Computed values

At the r2SCAN level, the (10-10) surface of ThRh2 (P63/mmc) (12.1 Å film) shows a mean distance to the nearest neighbour of 2.680 Å, a distance between the film's outermost nuclei of 10.80 Å and a shortest distance between two atoms of 2.497 Å. At the PBEsol level, the (100) surface of Cd3Hg2Te5 (I-4m2) (6.9 Å film) shows a mean distance to the nearest neighbour of 2.779 Å, a distance between the film's outermost nuclei of 5.054 Å and a shortest distance between two atoms of 2.767 Å. According to PBE, the (100) face of Ru$_3$Co$_4$ (C2/m, #12) (d$_{slab}$ = 4.1 Å) (remark: doubtful: it includes the strain energy of another functional's geometry) has a surface energy of 2.67 J/m². At the PBEsol+D3 level, the (110) face of ZB InP (d$_{slab}$ = 16.9 Å) (remark: doubtful: it includes the strain energy of another functional's geometry) shows a surface energy of 0.83 J/m². Measurements on it find a surface energy of 0.86 J/m² (single crystal, (110) face, indentation bend fracture). According to MACE-MPA-0 (machine-learned potential), AgCu$_2$Sn (P2$_1$/m, #11) has a formation energy of 0.04 eV per atom. At the MACE-MPA-0 (machine-learned potential) level, a neutral H interstitial in TiHfCN (R3m) (28-atom cell, from the pure elements) shows a formation energy of 1.02 eV. According to r2SCAN, the (100) face of N-melilite La$_2$Si$_3$N$_4$O$_3$ (d$_{slab}$ = 3.9 Å) has an ionization energy of 4.65 eV. According to PBEsol, the (11-20) surface of Si2CGe (R3m) (7.0 Å film) has a mean distance to the nearest neighbour of 1.996 Å, a distance between the film's outermost nuclei of 6.509 Å and a shortest distance between two atoms of 1.817 Å. According to PBEsol, a thin film exposing the (001) face of SiO$_2$ (thickness of about 9 Å, with substitution of the outermost O by Se) has an ionization energy of 6.48 eV. At the PBE level, Si substituting for P (next to 2 Ga and 2 In) in InGaPAs (Cm) (16.7% Si) shows a calculated gap between filled and empty levels of 0.000 eV. At the SevenNet-0 (machine-learned potential) level, the (11-20) surface of ScInAlN3 (P3m1) (6.2 Å film) shows a surface energy of 1.39 J/m². At the PET-OMAD-S+D3(BJ) (machine-learned potential) level, SnGeSSe3 (Cm) shows a volume of 21.2 Å³ per atom. According to MACE-MPA-0 (machine-learned potential), MnP$_2$O$_6$ (P$\bar{3}$1m, #162) has an elastic constant C44 of 55.04 GPa, a Poisson's ratio (Hill average) of 0.264, a longitudinal speed of sound in a polycrystal of 8.252 km/s, a transverse speed of sound in a polycrystal of 4.676 km/s and an elastic Debye temperature of 728.1 K. At the PBE level, neutral antimony on the phosphorus site (Sb$_{\mathrm{P}}$) in ordered InP$_{0.5}$Sb$_{0.5}$ (R3m, #160) (calculated in a cell of 28 atoms) shows a density of states within about 0.4 eV of the Fermi level of 0.040 states/eV per atom. According to r2SCAN, the (11$\bar{2}$0) face of NiAs-type NiBi (d$_{slab}$ = 6.2 Å) has a calculated band gap of 0.00 eV. Measurements on bulk NiBi (B8_1, P63/mmc) find a band gap of 0 eV (a metal, no gap). According to PBE, Sc$_5$Al$_2$N$_7$ (R$\bar{3}$m, #166) has a lattice constant a of 3.114 Å and a lattice constant c of 53.34 Å.